When monoclinic C1 Si4 in Cm is calculated with GGA-PBE, the ΔE<sub>f</sub> is 0.13 eV/atom.
When cubic S1 Se1 Zr1 in P2<sub>1</sub>3 is calculated with GGA-PBEsol, the ΔE<sub>f</sub> is -1.17 eV/atom.
When GeInSbSe4 in I-4m2 is calculated with PET-OMat-S (machine-learned potential), the ΔE<sub>f</sub> is -0.23 eV/atom.
We ran LAK on SbB5N6 in P-6m2 (remark: doubtful: it includes the strain energy of another functional's geometry) and found that its ΔE<sub>f</sub> is 0.70 eV/atom.
We ran DFT-LDA on Sn2GeSeTe2 in P-3m1 and found that its ΔE<sub>f</sub> is -0.30 eV/atom.
When orthorhombic As1 Ca2 Li2 P1 in Pmm2 is calculated with GGA-PBE, the ΔE<sub>f</sub> is -0.91 eV/atom.
When trigonal Ag1 F3 Hg2 in P-3m1 is calculated with GGA-PBEsol, the ΔE<sub>f</sub> is -0.89 eV/atom.
We ran SevenNet-0 (machine-learned potential) on hexagonal Ga1 In1 O7 Zn4 in P6<sub>3</sub>/mmc and found that its ΔE<sub>f</sub> is -1.58 eV/atom.
When tetragonal Ni2 O3 S3 Y2 in P-4m2 is calculated with PW91 (remark: doubtful: it includes the strain energy of another functional's geometry), the ΔE<sub>f</sub> is -1.49 eV/atom.
When Li2Be2CTe in P4mm is calculated with PET-OMAD-S (machine-learned potential) (remark: doubtful: it includes the strain energy of another functional's geometry), the ΔE<sub>f</sub> is -0.09 eV/atom.
We ran DFT-LDA on monoclinic Mo4 S3 Se2 Te3 in Pm (remark: doubtful: it includes the strain energy of another functional's geometry) and found that its ΔE<sub>f</sub> is -0.68 eV/atom.
We ran r2SCAN meta-GGA on K3B2Ta2NbO12 in Amm2 and found that its ΔE<sub>f</sub> is -2.86 eV/atom.
We ran rev-vdW-DF2 on In2PBr in P-6m2 and found that its ΔE<sub>f</sub> is -0.22 eV/atom.
When tetragonal Cu6 In1 Sn1 in P4/mmm is calculated with GGA-PBE, the ΔE<sub>f</sub> is 0.03 eV/atom.
We ran PET-OMAD-S (machine-learned potential) on monoclinic Pt3 Si4 W1 in Pm and found that its ΔE<sub>f</sub> is -0.56 eV/atom.
We ran PBE+U on La3Cr5SiO14 in P3 and found that its ΔE<sub>f</sub> is -2.85 eV/atom.
When rhombohedral Hg1 Pb1 Se2 in R3m is calculated with revPBE+D3(BJ) (remark: doubtful: it includes the strain energy of another functional's geometry), the ΔE<sub>f</sub> is -0.12 eV/atom.
We ran DFT-LDA on orthorhombic H4 Sn1 in Cmcm and found that its ΔE<sub>f</sub> is 0.04 eV/atom.
When trigonal Ca1 Cd1 S3 Zn1 in P3m1 is calculated with MACE-MPA-0 (machine-learned potential), the ΔE<sub>f</sub> is -1.05 eV/atom.
When a sheet of Sn2SbPCl2 is calculated with GGA-PBEsol, the ΔE<sub>f</sub> is -0.31 eV/atom.
When CoCu in Cmmm is calculated with SevenNet-l3i5 (machine-learned potential), the ΔE<sub>f</sub> is 0.11 eV/atom.
In the lab, Mo1 O3 (Pnma) shows a formation enthalpy of -180 kcal/mol. We ran DFT-LDA on orthorhombic Mo1 O3 in Ama2 (remark: doubtful: it includes the strain energy of another functional's geometry) and found that its ΔE<sub>f</sub> is -2.18 eV/atom.
When NbMoN2Br2 in P-6m2 is calculated with PET-OMat-S (machine-learned potential), the ΔE<sub>f</sub> is 0.01 eV/atom.
We ran GGA-PBEsol on cubic La2 Mn1 S6 Ti1 in Fm-3m and found that its ΔE<sub>f</sub> is -1.46 eV/atom.
We ran r2SCAN meta-GGA on trigonal Se1 Te1 Zn2 in P3m1 and found that its ΔE<sub>f</sub> is -0.67 eV/atom.
When cubic C1 Ga6 Zr2 in Fm-3m is calculated with PET-OMat-S (machine-learned potential), the ΔE<sub>f</sub> is 0.11 eV/atom.
We ran WC on orthorhombic Nb3 Sb4 Ta1 in Pmm2 and found that its ΔE<sub>f</sub> is -0.09 eV/atom.
When rhombohedral In1 N5 Y4 in R-3m is calculated with MACE-MPA-0 (machine-learned potential), the ΔE<sub>f</sub> is -1.34 eV/atom.
When monoclinic Ga1 In4 N6 Sc1 in C2/m is calculated with MACE-MPA-0 (machine-learned potential), the ΔE<sub>f</sub> is -0.12 eV/atom.
When Ti2N2O in I4/mmm is calculated with GGA-PBE, the ΔE<sub>f</sub> is -1.95 eV/atom.
When cubic Co6 Sm3 Zn2 in Im-3m is calculated with GGA-PBE, the ΔE<sub>f</sub> is -0.13 eV/atom.
We ran rev-vdW-DF2 on MoSeTe in P-6m2 and found that its ΔE<sub>f</sub> is -0.42 eV/atom.